{"compound": "O_i in a-InGaZnO4", "system": "at a site where it rests at charge 0 as a peroxide ion, with O bonded to Ga at 2.04 Å, Zn at 2.16 Å, In at 2.27 Å, and O bonded to Ga at 2.06 Å, Ga at 2.15 Å, In at 2.42 Å", "method": "HISS", "remark": "a learned potential made the glass; not checked against measurements, and a related check on crystals missed; a single hole may be bound too weakly; one site in one model; includes a lasting rearrangement of the glass; a lower form of another sort isn't counted", "(−/2−) level's depth below the conduction band minimum [eV]": 1.93, "(−/2−) level relative to the valence band maximum [eV]": 1.56}
{"compound": "substitutional F on the O site in amorphous Ga-Zn-O (Ga:Zn = 1:5)", "system": "at an O site originally bonded to Ga at 1.87 Å, Zn at 2.02 Å, Zn at 2.03 Å, Zn at 2.12 Å", "method": "HISS", "remark": "a learned potential made the glass; not checked against measurements; one site in one model; one of its charges may have a lower form; the ion has left its site, so it's more like an interstitial near a neutral vacancy; includes a lasting rearrangement of the glass", "(+/−) level's depth below the conduction band minimum [eV]": -0.35}
{"compound": "O interstitial in an amorphous In-Ga mixed oxide (In:Ga = 3:1 by moles of metal)", "system": "at a site where it rests at charge 0 as a peroxide ion, with O bonded to In at 2.09 Å, In at 2.23 Å, and O bonded to In at 2.20 Å, In at 2.22 Å", "method": "r2SCAN", "remark": "a learned potential made the glass; not checked against measurements, and a related check on crystals missed; the RPA puts such levels lower in energy; one site in one model", "(0/2−) level's depth below the conduction band minimum [eV]": 0.50}
{"compound": "H interstitial in an amorphous In-W mixed oxide (In:W = 14:1 by moles of metal)", "system": "mean over samples", "method": "HSE06 (relaxed in HSE06)", "remark": "a learned potential made the glass; not checked against measurements; the RPA puts such levels lower in energy; single trapped electrons weren't searched, and may be lower in hybrids", "(+1/-1) transition level below the conduction band minimum (most stable site for each charge state, hydride only for charge -1) [eV]": -1.15}
{"compound": "an interstitial O2 molecule in amorphous In-Ga-Zn oxide (In:Ga:Zn = 2:1:3)", "system": "at a site beside a void where it rests at charge 0 as a triplet O2 molecule, with O bonded to Zn at 2.36 Å, Zn at 2.43 Å, and O bonded to Zn at 2.20 Å", "method": "HSE06", "remark": "a learned potential made the glass; not checked against measurements, and a related check on crystals missed; one site in one model; includes a lasting rearrangement of the glass", "(−/2−) level's depth below the conduction band minimum [eV]": 1.09}
{"compound": "H_i in a-In-Sn-Zn-O (In:Sn:Zn = 1:1:1)", "system": "150-atom sample no. 3", "method": "HSE06 (relaxed in HSE06)", "remark": "a learned potential made the glass; not checked against measurements; the RPA puts such levels lower in energy", "(+1/-1) transition level below the conduction band minimum (most stable site for each charge state, hydride only for charge -1) [eV]": -1.09, "EC − ε(+1/-1) with each charge state at its lowest-energy site [eV]": -0.37}
{"compound": "oxygen vacancy in amorphous gallium–tin–zinc oxide (Ga:Sn:Zn atomic ratio 1:2:4)", "system": "mean over sites", "method": "HISS", "remark": "a learned potential made the glass; not checked against measurements; some of its traps are shallow in r2SCAN, and may ionise in a larger cell", "(2+/0) level's depth below the conduction band minimum [eV]": 0.28, "(+2/0) charge transition level below the conduction band minimum, after any downhill hop in each charge state [eV]": 0.30, "+2/0 thermodynamic charge-state transition level below the conduction band minimum, one site for both charges [eV]": 0.51}
{"compound": "F_O in amorphous In-Ga-Zn-O (In:Ga:Zn = 1:1:2)", "system": "at an O site originally bonded to Zn at 1.93 Å, Zn at 2.01 Å, In at 2.08 Å, Zn at 2.11 Å", "method": "HSE06 (relaxed in HSE06)", "remark": "a learned potential made the glass; not checked against measurements; one site in one model; one of its charges may have a lower form; includes a lasting rearrangement of the glass", "(+/−) level's depth below the conduction band minimum [eV]": -0.30}
{"compound": "H_i in a-In-Al-Zn-O (In:Al:Zn = 3:1:2)", "system": "154-atom sample no. 1", "method": "HSE06 (relaxed in HSE06)", "remark": "a learned potential made the glass; not checked against measurements; the RPA puts such levels lower in energy", "(+1/-1) transition level below the conduction band minimum (most stable site for each charge state, hydride only for charge -1) [eV]": -0.85, "EC − ε(+1/-1) with each charge state at its lowest-energy site [eV]": -0.50}
{"compound": "O interstitial in an amorphous Ga-Zn mixed oxide (Ga:Zn = 1:2 by moles of metal)", "system": "at a site where it rests at charge 0 as a peroxide ion, with O bonded to Ga at 1.97 Å, Zn at 2.29 Å, and O bonded to Zn at 2.05 Å, Ga at 2.11 Å, Zn at 2.21 Å", "method": "DD-PBE0", "remark": "a learned potential made the glass; not checked against measurements, and a related check on crystals missed; one site in one model", "(0/2−) level's depth below the conduction band minimum [eV]": 1.64, "(0/2−) level relative to the valence band maximum [eV]": 2.36}
{"compound": "O_i in a-In-Ga-Zn-O (In:Ga:Zn = 2:1:2)", "system": "at a site where it rests at charge 0 as a peroxide ion, with O bonded to Zn at 1.99 Å, Zn at 2.05 Å, and O bonded to Ga at 2.10 Å, In at 2.24 Å, Zn at 2.25 Å", "method": "HISS", "remark": "a learned potential made the glass; not checked against measurements, and a related check on crystals missed; one site in one model", "(0/2−) level's depth below the conduction band minimum [eV]": 1.27, "(0/2−) level relative to the valence band maximum [eV]": 1.87}
{"compound": "Al7ScN8", "space_group": "Cm", "system": "As_i, an ordered alloy", "method": "DD-RSH-CAM", "remark": "a lower state may be missing; the guest may have taken a host atom's site; not converged with the cell's size; this method missed its lab check", "(−/3−) level's depth below the conduction band minimum [eV]": 0.48}
{"compound": "H interstitial in an amorphous Ga-Sn mixed oxide (Ga:Sn = 1:1 by moles of metal)", "system": "mean over sites", "method": "HSE06 (relaxed in HSE06)", "remark": "a learned potential made the glass; not checked against measurements; the RPA puts such levels lower in energy", "E_CBM − ε(+1/-1) (hydride only for q = -1) [eV]": -0.99}
{"compound": "substitutional N on the O site in amorphous Ga-Zn-O (Ga:Zn = 1:1)", "system": "at an O site originally bonded to Ga at 1.86 Å, Ga at 1.87 Å, Zn at 1.93 Å", "method": "HSE06 (relaxed in HSE06)", "remark": "a learned potential made the glass; not checked against measurements, and a related check on crystals missed; the RPA puts such levels lower in energy; one site in one model", "(+/−) level's depth below the conduction band minimum [eV]": 1.70}
{"compound": "B-Nb2O5", "space_group": "C2/c", "system": "Mo on Nb's site", "method": "DD-RSH-CAM", "remark": "less sure for a partly filled d or f shell; a charge may not be stable", "(−/2−) level's depth below the conduction band minimum [eV]": 1.00, "(2−/3−) level relative to the valence band maximum [eV]": 4.56, "(2−/3−) level's depth below the conduction band minimum [eV]": 0.25}
{"compound": "low quartz (silica)", "system": "Al_i", "method": "DD-RSH-CAM", "remark": "a lower state may be missing; a charge may not be stable; the host's gap may be too wide; this method missed its lab check", "(−/2−) level's depth below the conduction band minimum [eV]": 0.28, "(2−/3−) level's depth below the conduction band minimum [eV]": 0.21}
{"compound": "substitutional Cl on the O site in amorphous In-Ga-O (In:Ga = 1:5)", "system": "mean over sites", "method": "HSE06 (relaxed in HSE06)", "remark": "a learned potential made the glass; not checked against measurements; some of its traps are shallow in r2SCAN, and may ionise in a larger cell", "(+/−) level's depth below the conduction band minimum [eV]": -0.50}
{"compound": "substitutional N on the O site in amorphous Ga-Zn-O (Ga:Zn = 2:1)", "system": "at an O site originally bonded to Ga at 1.80 Å, Ga at 1.84 Å, Zn at 2.13 Å", "method": "HISS", "remark": "a learned potential made the glass; not checked against measurements, and a related check on crystals missed; one site in one model", "(+/−) level's depth below the conduction band minimum [eV]": 1.84, "(+/−) level relative to the valence band maximum [eV]": 1.96}
{"compound": "oxygen vacancy in amorphous indium–magnesium–zinc oxide (In:Mg:Zn atomic ratio 3:1:2)", "system": "mean over sites", "method": "HISS", "remark": "a learned potential made the glass; not checked against measurements; leaves out sites that trap nothing, so probably too deep for the whole film; some of its traps are shallow in r2SCAN, and may ionise in a larger cell", "(2+/0) level's depth below the conduction band minimum [eV]": -0.12, "(+2/0) charge transition level below the conduction band minimum, after any downhill hop in each charge state [eV]": -0.27, "+2/0 thermodynamic charge-state transition level below the conduction band minimum, one site for both charges [eV]": 0.07}
{"compound": "PZT 50/50 (Pb2ZrTiO6)", "space_group": "R3m", "system": "Zn_i", "method": "HSE06", "remark": "a lower state may be missing; the host's gap is unsure; this method missed its lab check", "(+/0) level's depth below the conduction band minimum [eV]": 0.16}